W(110) (clean surface), W atom (in F5W; bonded to 5 F, and to 2 W of the surface) of the adsorbed product of the step WF6 → WF5* + F*, coverage 0.88 per nm² by r2SCAN+rVV10 (remark: the product may have lower forms) => shortest W–F bond 1.91 Å, d_max(W–F) 2.00 Å, tungsten–tungsten bond length to the surface 2.65 Å, vertical distance above the highest heavy atom of the adsorbate-free surface 2.1 Å